We ran r²SCAN-L on Lu6O6SeS2 (P-31m) and found that its formation energy is -3.3 eV per atom. When orthorhombic perovskite CaVO3 is calculated with r²SCAN+rVV10, the formation energy is -3.1 eV per atom.